{"compound": "coherently strained Os on Ag(110)", "method": "rev-vdW-DF2", "remark": "the same calculation in r2SCAN+rVV10 missed its lab check on wetting", "wetting energy per atom for monolayer 1 (relative to unstrained bulk metal, negative if wetting is favorable) [eV]": 3.63, "per-atom energy of added monolayer 2 with the unstrained bulk metal as zero [eV]": -0.57, "surface energy change Δγ at 1 ML, with the film metal referenced to its bulk [J/m2]": 4.87, "adsorption energy per atom of the first monolayer, free-atom reference (positive = exothermic) [eV]": 5.08, "subsurface burial energy of the first monolayer, per atom (negative if burial is favored) [eV]": -0.83}
{"compound": "alpha-Al2O3", "system": "nitrogen substitutional on oxygen neighboring an oxygen vacancy defect, global-minimum configuration found for each charge state", "method": "r²SCAN", "remark": "the supercell may bias an open shell's anisotropy; not checked against measurements", "lowest principal elastic dipole moment at charge 0 (positive sign: defect expands the lattice) [eV]": 1.7, "median of the three elastic dipole tensor eigenvalues for the defect with charge 0 (positive when the crystal tends to expand) [eV]": 4.5, "maximum eigenvalue of the elastic dipole tensor Pij for q = 0 (positive = expansive) [eV]": 6.1}
{"compound": "Hf0.5Zr0.5O2 with the monoclinic P21/c structure, Ga acceptors on 12.5% of the cation sublattice, O-site vacancies (3.12%) providing charge compensation", "system": "epitaxially strained to the (111) plane of the polar phase at -2% biaxial strain, in its own lowest-energy orientation, single Hf14Zr14Ga4O62 SQS", "method": "r2SCAN+rVV10", "remark": "the monoclinic phase is strongly distorted", "O effective coordination number": 3.1, "mean O bond length [Å]": 2.091}
{"compound": "gas-phase dissociative electron attachment e⁻ + Ta(NEt2) → Ta + NEt2⁻", "method": "r2SCAN-D4//ωB97X-D3(BJ)", "remark": "not checked against measurements; an atom's spin-orbit lowering may be too small", "thermochemical onset at 0 K [eV]": 3.05}
{"compound": "polar orthorhombic (Pca21) ZrO2 with Y on 12.5% of the cation sites, Ce on 6.25% of the cation sites and compensating vacancies on 3.12% of the O sites", "system": "stress-free, one quasi-random Zr26Y4Ce2O62 cell, single domain, axis 1 the long one and 3 along the polarization as counted from fluorite", "method": "r²SCAN", "remark": "not checked against measurements; the polar phase is strongly distorted", "elastic modulus C11 [GPa]": 317, "elastic modulus C22 [GPa]": 378, "elastic modulus C33 [GPa]": 368, "elastic modulus C23 [GPa]": 123, "elastic modulus C13 [GPa]": 95, "elastic modulus C12 [GPa]": 117}
{"compound": "solid C2H10BN (SMILES [BH3-][NH+](C)C)", "system": "molecular crystal, space group P21/c, Z = 4 in the primitive cell", "method": "r2SCAN+rVV10//rev-vdW-DF2", "remark": "the same calculation in rev-vdW-DF2 missed its lab check on differences between like compounds", "static-lattice sublimation energy [kJ mol⁻¹]": 81.7, "enthalpy change on sublimation at 298 K [kJ mol⁻¹]": 76.3}
{"compound": "a vacancy of Al paired with O in place of N at the 180° domain wall on (21-30) in wurtzite AlN", "system": "an IDB* with a kink every 2½ cells, whose step moves those kinks, charge -2, defect at (0.333, 0.667, 0) and (0.333, 0.667, -0.5) of the non-polar parent's cell, one defect per 82 Å² of wall", "method": "r2SCAN on r2SCAN+rVV10 geometries", "remark": "not checked against measurements", "domain-wall propagation barrier in the absence of the defect, at equal wall area [eV]": 1.027}
{"compound": "N-adsorbed bcc Mo(110), 1 N atom per simulation cell", "system": "lateral cell area of 112 Å²", "method": "r²SCAN", "remark": "not checked against measurements", "k∥-conserving fraction of electron reflection": 0.69, "interband share of electron reflection": 0.23}
{"compound": "gaseous BaI2", "system": "name: barium diiodide", "method": "ωB97X-D3(BJ)", "Ba–I distance (center to ligand) [Å]": 3.034, "angle I-Ba-I [deg]": 136}
{"compound": "Ni_Se in free-standing monolayer 2H-MoSe2", "method": "HSE06", "remark": "such sites, shapes and spins missed their lab check", "Bader charge of Ni for the defect in charge state -1 [e]": 0.12, "total spin magnetisation (q = -2) [μB]": 2, "Ni–Mo bond length to the nearest neighbor (q = -2) [Å]": 2.51, "Bader charge of Ni for the defect in charge state -2 [e]": 0.04}
{"compound": "addition reaction RuOF4 + H2 → RuH(OH)F4 in the gas phase", "method": "transition-state theory with Eckart tunneling on PW6B95-D3(BJ)//ωB97X-D3(BJ)", "remark": "not checked against measurements; spin-contaminated; needs a change of spin, so may be far slower; may be far slower at low pressure; a path in another spin may be far faster", "common logarithm of the limiting high-pressure second-order rate constant in cm³/(molecule·s) at 100 °C via the singlet pathway": -39.4, "common logarithm of the limiting high-pressure second-order rate constant in cm³/(molecule·s) at 200 °C via the singlet pathway": -33.9, "common logarithm of the limiting high-pressure second-order rate constant in cm³/(molecule·s) at 300 °C via the singlet pathway": -30.1, "common logarithm of the limiting high-pressure second-order rate constant in cm³/(molecule·s) at 400 °C via the singlet pathway": -27.4}
{"compound": "bare TiN(100)", "system": "reaction Mo(PhEt)2 → C16H19Mo* + H* (by C-H scission, on the surface's metal atoms; Mo(PhEt)2 = bis(ethylbenzene)molybdenum) at a full inhibitor layer of butanethiol (bound by BuSH → C4H9S* + ½ H2; 5.6 per nm²), 1.78 nm² cell, gas at 10 Pa", "method": "transition-state theory on r2SCAN+rVV10", "remark": "not checked against measurements; from a constrained structure, not a true saddle; its electronic state is in doubt; the inhibitors move aside, over an unknown barrier; the reference layer relaxed to a lower form; with estimated vibrations", "Arrhenius parameter Ea for the rate constant from the adsorbed state at 250 °C [eV]": 4.42, "log10 A (s⁻¹), reaction from the adsorbed state, 250 °C": 12.8, "decadic logarithm of the rate coefficient in s⁻¹ for reaction out of the adsorbed state at 250 °C": -29.8}
{"compound": "polar o-phase (Pca21) Hf0.5Zr0.5O2 (011) film with 8 layers of metal ions and vacuum on both sides", "system": "polar c axis, layer-by-layer Hf/Zr ordering, 4 adsorbed H2O per face per 37 Å² surface unit cell", "method": "r2SCAN+rVV10", "remark": "not checked against measurements; includes the effect of the field from its faces' net charge", "half the slab's total excess 2D stress along the 5.25 Å lattice vector (tensile positive) [N/m]": -1.35, "surface excess stress per side of the slab, at right angles to the 5.25 Å cell axis (negative if compressive) [N/m]": -2.36, "excess shear stress abs(σ12) per slab surface (axis 1 along the 5.25 Å lattice vector) [N/m]": 0.12}
{"compound": "the reaction RuCp2* → Ru(cyclo[CCHCHCHCH])(Cp)* + H* on Ru(0001) precovered with 7.5 NH per nm²", "system": "1.59 nm² cell", "method": "r2SCAN+rVV10//rev-vdW-DF2", "remark": "the same calculation in rev-vdW-DF2 missed its lab check on clean surfaces' barriers; any barrier to entering the layer is left out", "apparent activation energy relative to the gas-phase reactant [eV]": -0.61}
{"compound": "monoclinic HfO2", "space_group": "P21/c", "system": "iron substitutional on hafnium, net spin moment: 6 μB for charge +2, 5 μB for charge +1", "method": "DD-r2SCAN", "remark": "the same atoms are lower as another defect; the spin is unsure; the host also self-traps holes; such values missed their lab check", "vertical valence-band-to-defect transition energy, initial charge +2 [eV]": 2.06}
{"compound": "perovskite SrTiO3 with 1 Ti replaced by Zr in a supercell of 4 formula units", "system": "coherent epitaxial (001) film on SrVO3 substrate, space group P4, axes apc ≤ bpc", "method": "LDA", "remark": "not checked against measurements; for one orientation of the dopants; the cell is polar, so this may be a frozen ferroelectric's response; omits the quantum motion that keeps real SrTiO3 non-polar; includes local shifts around the defects", "formal-charge ionic polarization [μC/cm²]": 13.8}
{"compound": "reversible dissociation of H4P2O7(aq) to H3P2O7⁻(aq) and H⁺(aq)", "system": "ligand, in any protonation state: pyrophosphate", "method": "r2SCAN-D4/SMD//B3LYP-D4 with 12 explicit outer waters", "remark": "the method's mean absolute error on like measurements is 2.0 log units; a species often fell apart among outer waters", "acid ionization constant (pK_a) at 25 °C": -3.2}
{"compound": "gas-phase reaction HfCp(NMe2)3 + NH3 → Hf(NH2)(NMe2)3 + CpH", "method": "PBE0-D3(BJ)", "remark": "not checked against measurements", "heat of reaction at 298 K (ΔH, negative if exothermic) [kJ mol⁻¹]": 82.6, "ΔS(298 K, 1 bar) for the reaction [J/(mol K)]": 56}
{"compound": "*Nb(CH3)2Cl → *Nb(CH3)2 + *Cl on NbSi2(10-12) (Si-terminated)", "method": "harmonic transition-state theory on RPBE//rev-vdW-DF2", "remark": "a bond is so stretched that an adsorbate may be little more than its pieces", "log10(k_rev/s⁻¹) at 300 °C, per site at unit coverages": 9.6}
{"compound": "amorphous SiOCN with 11 at.% H (Si40O40N18C10H14 model)", "system": "one Xe atom, at rest in the lowest-energy site of one cell, centered 2.82 Å from the nearest atom of the pristine glass, shortest contact Xe–H 2.84 Å", "method": "r2SCAN+rVV10", "remark": "the glass is a bond-switching model", "ω_harm of the guest (highest mode, fixed host) [cm⁻¹]": 80, "rigid-host harmonic frequency ω of guest mode 2 (in descending order of frequency) [cm⁻¹]": 60, "3rd largest harmonic wavenumber of the guest species with the host immobilized [cm⁻¹]": 40}
{"compound": "bare W(110)", "system": "reaction HfCpCl3 → Hf(C5H5)Cl2* + Cl* (HfCpCl3 = trichloro(cyclopentadienyl)hafnium) at a full inhibitor layer of acetylacetone (enol) (bound by Hacac → C5H7O2* + ½ H2; 2.7 per nm²), less one molecule per cell,, 1.48 nm² cell", "method": "r2SCAN+rVV10", "Hf–Cl distance between the reacting atoms in the transition state [Å]": 3.24, "Hf–W distance between the reacting atoms in the transition state [Å]": 2.90, "Cl–W distance between the reacting atoms in the transition state [Å]": 2.90}
{"compound": "transition state (TS) of CH3C(O)OH(g) + cyclo[NHSiH2NHSiH2](g) → CH3C(O)OSiH2NHSiH2NH2(g)", "system": "singlet path; second reactant: a molecular model of a silazane ring of two Si; surface modeled: silicon nitride", "method": "ωB97X-D3(BJ)", "length of the breaking H–O bond [Å]": 1.20, "H-O Mayer bond order (breaking bond)": 0.56, "length of the breaking Si–N bond [Å]": 1.84, "Si-N Mayer bond order (breaking bond)": 0.85, "length of the developing hydrogen–nitrogen bond [Å]": 1.30, "Mayer bond order of the developing hydrogen–nitrogen bond": 0.46}
{"compound": "Mo(NMe2)4 adsorbed on bare RuO2(110)", "system": "coverage 0.85 per nm², reacted: split into MoC6H18N3 (on O and Ru) and C2H6N (on Ru), 1 Mo-N and 1 C-H bonds opened and 1 N-H bond formed", "method": "r2SCAN+rVV10", "remark": "this method missed its lab check; the slab's magnetism is unchecked; the slab's magnetism is probably much exaggerated; other products may be lower", "reactive adsorption energy relative to the gas-phase molecule (negative = exothermic) [eV]": -6.00}
{"compound": "coincidence interface of C54 TiSi2(001) with two sheets of graphene", "system": "matched at 1:4 surface cells, rotated by 0.1°, graphene strained by -2.8% and -3.4%, with a the shortest axis and c the longest", "method": "r2SCAN+rVV10", "remark": "not checked against measurements; an idealized interface; the partner is strained, as a thick film wouldn't be; a lower structure may exist", "work of cleaving inside the TiSi2, leaving its interfacial layer attached [J/m2]": 3.76}
{"compound": "adsorbate-free β-Si3N4(0001)", "system": "O atom (in OH; bonded to H, and to Si of the surface; donating an H bond to N) of reacted acetic acid (split into C2H3O (on N and Si) and OH (on Si)), surface concentration Γ = 0.67 nm⁻²", "method": "HSE06 ΔSCF on r2SCAN+rVV10 geometries", "remark": "not checked against measurements; the surface is metastable, as it has a lower form; other products may be lower", "O 1s binding energy shift relative to O bonded to H and C in gas-phase AcOH [eV]": -2.83}
{"compound": "an isolated pair of neutral K and Hg atoms", "system": "lowest electronic state found, spin-unrestricted", "method": "scalar-relativistic r2SCAN", "number of spin-up minus spin-down electrons with the atoms 1.3 Å apart": 1, "number of spin-up minus spin-down electrons with the atoms 1.4 Å apart": 1, "number of spin-up minus spin-down electrons with the atoms 1.5 Å apart": 1, "number of spin-up minus spin-down electrons with the atoms 1.6 Å apart": 1, "number of spin-up minus spin-down electrons with the atoms 1.8 Å apart": 1, "number of spin-up minus spin-down electrons with the atoms 2 Å apart": 1}
{"compound": "Zr3As2", "space_group": "Pnma", "system": "r2SCAN structure, axes b < c < a", "method": "HSE06", "ρλ along the a axis at constant λ [×10⁻¹⁶ Ω m²]": 31.9, "(ρ₀λ)_b, constant mean free path [×10⁻¹⁶ Ω m²]": 38.2, "product of bulk resistivity and electron mean free path for current along c, with constant mean free path [×10⁻¹⁶ Ω m²]": 28.2, "ρ×λ figure of merit (constant mean free path, from the isotropic average of the conductivity tensor) [×10⁻¹⁶ Ω m²]": 32.3}
{"compound": "OH-terminated a-SiO2, 4.1 OH/nm²", "system": "etch step (*O)2Si(OH)2 + HF(g) → (*O)2SiF(OH) + H2O(g) (HF replacing OH, with a neighbouring group of the surface as the proton's relay), reactant-state bonds at one Si centre: r(Si–O) = 1.60/1.63/1.64/1.64 Å, cell area = 1.45 nm²", "method": "rev-vdW-DF2//r2SCAN+rVV10", "remark": "not checked against measurements; one patch of a glass that a learned potential made; one site of one small amorphous model; the surface is metastable, as it has a lower form", "initial-state adsorption energy E_ads (negative values indicate binding) [eV]": -0.74, "reaction energy at infinite separation of both reactants and products [eV]": -0.05, "ΔE_rxn (separated reactants → separated products, most favourable site found) [eV]": -0.27, "reaction energy from the separated reactants to the adsorbed products, before desorption [eV]": -0.20}
{"compound": "gas-phase dissociative ionization e⁻ + GaCl(OiPr) → GaCl + OiPr⁺ (rearranged) + 2 e⁻", "method": "PBE0-D3(BJ)//ωB97X-D3(BJ)", "remark": "not checked against measurements", "thermochemical onset at 0 K [eV]": 7.15}
{"compound": "amorphous Ta2O5 film surface with an areal OH density of 4.7/nm²", "system": "reaction C5H7O2* + H* → Hacac at a full inhibitor layer of acetylacetone (enol) (bound by Hacac + OH* → C5H7O2* + H2O; 3.1 per nm²), A = 1.27 nm² per cell", "method": "r2SCAN+rVV10", "remark": "one patch of a glass that a learned potential made; other bonds change too; the slab has a lower form", "H–O separation at the saddle point for the bond that forms [Å]": 1.22, "dTS(O–H) of the bond cleaved in the reaction [Å]": 1.19, "O-Ta interatomic distance at the TS geometry (shorter of two bonds broken in the reaction) [Å]": 2.09, "oxygen–tantalum distance in the transition state for the longer of the two such bonds broken in the reaction [Å]": 4.01, "lower bound on the imaginary frequency of the transition state [cm⁻¹]": 458, "zero-point vibrational energy correction to the reaction barrier [eV]": -0.11}
{"compound": "aqueous cleavage of the Si-H bond of Si(NH2)3-H (a cluster model of hydrogen-rich nitride or polysilazane) by water", "system": "alt. to lowest path found, associative mechanism, pure H₂O, 3 additional explicit H₂O", "method": "ωB97M-V/SMD//B3LYP-D4", "remark": "this method missed its lab check", "Gibbs free energy barrier at 25 °C (largest rise from the reactants or any preceding minimum) [kJ mol⁻¹]": 98.2}
{"compound": "amorphous In-Ga-Zn oxide (In:Ga:Zn = 1:3:2)", "system": "Ga atom (bonded to 4 O; 3.72 Å from the defect) at interstitial H (charge -1; as H on metal; nearest metals Zn at 1.6 Å, Ga at 1.8 Å, Zn at 2.8 Å, Zn at 2.9 Å and Ga at 2.9 Å)", "method": "r²SCAN", "remark": "such values missed their lab check; a learned potential made the glass; usually not the lowest form at this charge", "⁷¹Ga C_Q [MHz]": -13.3, "ηQ": 0.85}